Simulation summary

Compound; Space group; Functional; Remark; Lattice thermal conductivity along the a axis at 600 K from the Boltzmann transport equation with r2SCAN+U [W m-1 K-1]; b-axis lattice thermal conductivity κl at T = 600 K from Boltzmann transport theory at the r²SCAN+U level [W m-1 K-1]; Lattice thermal conductivity along the c axis at 600 K (BTE, r2SCAN+U) [W m-1 K-1]; r2SCAN+U Boltzmann-transport lattice thermal conductivity κl along the highest-κ direction at 600 K [W m-1 K-1]; Orientation-averaged κph at 600 K with all elements monoisotopic (Boltzmann transport, r2SCAN with a Hubbard U correction) [W m-1 K-1]
chromium(II) orthosilicate; No. 70; r²SCAN+U; without scattering by spins; 6.59; 3.14; 9.14; 9.14; 6.31
MgAlCrO4; Imma; r²SCAN+U; without scattering by spins; 16.27; 18.14; 17.95; 18.14; 17.57